{"compound": "clean NiSi(010) surface (indexed in Pnma with b as the shortest axis)", "system": "F atom (in F5W; bonded to W; F-W 1.89 Å) of reacted WF6 (split into F5W (on Si) and F (on Si)), at a coverage of 0.89/nm²", "method": "r2SCAN ΔSCF on r2SCAN+rVV10 geometries", "remark": "its lab check passed, but had no case like this; the thin slab distorts; the surface is metastable, as it has a lower form; other products may be lower", "F 1s core-level binding energy relative to EF (calibrated against one experimental peak) [eV]": 685.16}
{"compound": "bare C54-TiSi2(001)", "system": "F atom (in F3S; bonded to S; F-S 1.73 Å) of reacted SF6 (split into F3S (on Si) and 3 × F (on Ti)), coverage 0.64 per nm²", "method": "PBEsol ΔSCF on r2SCAN+rVV10 geometries", "remark": "its lab check passed, but had no case like this; the thin slab distorts; the surface is metastable, as it has a lower form; other products may be lower; a charge-transfer final state, so the main line may lie higher", "F 1s core-level binding energy relative to EF (calibrated against one experimental peak) [eV]": 683.68}
{"compound": "bare RuAl(110) surface", "system": "F atom (bonded to Al and 2 Ru of the surface) of reacted NF3 (split into N (on Al and Ru) and 3 × F (on Al and Ru)), at a coverage of 1.00/nm²", "method": "r2SCAN ΔSCF on r2SCAN+rVV10 geometries", "remark": "its lab check passed, but had no case like this; other products may be lower", "F 1s core-level binding energy relative to EF (calibrated against one experimental peak) [eV]": 684.38}
{"compound": "bare TiN(100) surface", "system": "F atom (bonded to W; one of 2 alike) of intact adsorbed WF6, at a coverage of 0.86/nm²", "method": "RPBE ΔSCF on r2SCAN+rVV10 geometries", "remark": "its lab check passed, but had no case like this", "F 1s core-level binding energy relative to EF (calibrated against one experimental peak) [eV]": 683.72}
{"compound": "uncovered (0001) face of ruthenium", "system": "F atom (bonded to W, and to Ru of the surface; F-W 2.14 Å, F-surface Ru 2.22 Å) of intact adsorbed WF6, at a coverage of 0.99/nm²", "method": "PBEsol ΔSCF on r2SCAN+rVV10 geometries", "remark": "its lab check passed, but had no case like this", "F 1s core-level binding energy relative to EF (calibrated against one experimental peak) [eV]": 683.19}
{"compound": "monoclinic HfO2(-111) fluorinated to 18.3 F atoms/nm²", "system": "surface F atom (bonded to 3 Hf; 1.4 Å below the surface's top heavy atom; one of 3 alike)", "method": "HSE06 ΔSCF on r2SCAN+rVV10 geometries", "remark": "its lab check passed, but had no case like this; the surface is metastable, as it has a lower form", "F 1s core ionization energy (vacuum-level reference, calibrated using one measured peak) [eV]": 693.93}
{"compound": "α-cristobalite SiO2(101) surface with 4.9 single silanol groups per nm²", "system": "F atom (bonded to P; one of 5 alike) of intact adsorbed PF5, at a coverage of 0.61/nm²", "method": "HSE06 ΔSCF on r2SCAN+rVV10 geometries", "remark": "its lab check passed, but had no case like this; at best metastable, as a reacted form is lower", "F 1s XPS binding energy referred to the vacuum level of the surface before adsorption and calibrated to a single measured peak [eV]": 693.06}
{"compound": "amorphous Al2O3 with 7.2 F per nm²", "system": "F atom (in F6Mo; bonded to Mo; one of 2 alike) of reacted MoF6 (turned into F6MoO (with O from the slab, on Al)), coverage 0.90 per nm²", "method": "HSE06 ΔSCF on r2SCAN+rVV10 geometries", "remark": "its lab check passed, but had no case like this; one small patch, and a learned potential made the glass; the surface is metastable, as it has a lower form; other products may be lower; less sure, as electrons probably drifted into a level that the hole pulls down", "F 1s XPS binding energy referred to the vacuum level of the surface before adsorption and calibrated to a single measured peak [eV]": 692.15}
{"compound": "NH2/H-terminated Si(100)-(2×1) (one of each per dimer, all NH2 on the same side of the dimer row)", "system": "F atom (bonded to Si of the surface; one of 3 alike) of reacted ClF3 (split into Cl (on Si) and 3 × F (on Si)), at a coverage of 0.85/nm²", "method": "r2SCAN ΔSCF on r2SCAN+rVV10 geometries", "remark": "other products may be lower", "F 1s XPS binding energy referred to the vacuum level of the surface before adsorption and calibrated to a single measured peak [eV]": 689.35}
{"compound": "gaseous titanium tetrafluoride (TiF4)", "system": "F atom (bonded to Ti; one of 4 alike), gas phase, single molecule", "method": "HSE06 ΔSCF on r2SCAN+rVV10 geometries", "F 1s core ionization energy (vacuum-level reference, calibrated using one measured peak) [eV]": 692.85, "EB(F 1s) − EB(F 1s, F bonded to H in HF gas) [eV]": -1.46}
{"compound": "β-Si3N4(0001) with 6.0 F and 6.0 NH per nm²", "system": "surface F atom (bonded to Al of the adsorbate; accepting an H bond from N; 0.8 Å above the adsorbate-free surface's top heavy atom) beside reacted AlMe3 (split into C2H6AlF (with F from the slab, with no bond to the surface) and CH3 (on Si)), at a coverage of 0.67/nm²", "method": "r2SCAN ΔSCF on r2SCAN+rVV10 geometries", "remark": "its lab check passed, but had no case like this; other products may be lower", "F 1s XPS binding energy referred to the vacuum level of the surface before adsorption and calibrated to a single measured peak [eV]": 690.71}
{"compound": "bare MgO(100) surface", "system": "F atom (bonded to 5 Mg of the surface) of reacted CF2 (split into CO (with O from the slab, on Mg) and 2 × F (on Mg)), at a coverage of 0.71/nm²", "method": "r2SCAN ΔSCF on r2SCAN+rVV10 geometries", "remark": "its lab check passed, but had no case like this; other products may be lower", "F 1s XPS binding energy referred to the vacuum level of the surface before adsorption and calibrated to a single measured peak [eV]": 690.25}
{"compound": "non-crystalline InGaZnO4 carrying 6.9 OH per nm² of surface", "system": "F atom (bonded to Ga of the surface; accepting an H bond from O) of reacted NF3 (split into FNO (with O from the slab, with no bond to the surface), F (on Ga and Zn) and F (on Ga)), at a coverage of 0.86/nm²", "method": "HSE06 ΔSCF on r2SCAN+rVV10 geometries", "remark": "its lab check passed, but had no case like this; one small patch, and a learned potential made the glass; the surface is metastable, as it has a lower form; other products may be lower", "F 1s XPS binding energy referred to the vacuum level of the surface before adsorption and calibrated to a single measured peak [eV]": 689.16}
{"compound": "fluorinated rutile GeO2(110) surface (5.6 terminal F/nm², 5.6 bridging F/nm²)", "system": "surface F atom (bonded to 2 Ge; 0.7 Å below the surface's top heavy atom; one of 6 alike)", "method": "PBEsol ΔSCF on r2SCAN+rVV10 geometries", "remark": "its lab check passed, but had no case like this", "F 1s core ionization energy (vacuum-level reference, calibrated using one measured peak) [eV]": 693.69}
{"compound": "bare NiAl(110)", "system": "F atom (bonded to W, and to Al of the surface; F-W 2.07 Å, F-surface Al 1.86 Å; one of 2 alike) of intact adsorbed WF6, coverage 1.08 per nm²", "method": "r2SCAN ΔSCF on r2SCAN+rVV10 geometries", "remark": "its lab check passed, but had no case like this; partly dissociated, with a bond stretched by over 18%; may be in another magnetic state; at best metastable, as a reacted form is lower", "F 1s core-level binding energy relative to EF (calibrated against one experimental peak) [eV]": 685.15}